Calculated properties

## amorphous InGaZnO4 of low density (5.24 g/cm³), O atom (bonded to 1 In, 1 Ga and 1 Zn; 2.78 Å from the defect) at an O vacancy holding one H (charge +1; as H on metal; the missing O was bonded to 1 Ga and 2 Zn; nearest metals Ga at 1.6 Å, Zn at 2.0 Å, Zn at 2.1 Å, Zn at 3.4 Å and Ga at 3.6 Å)
LAK on r²SCAN geometries results
remark: such values missed their lab check; a learned potential made the glass
¹⁷O quadrupole coupling constant (C_Q): 4.92 MHz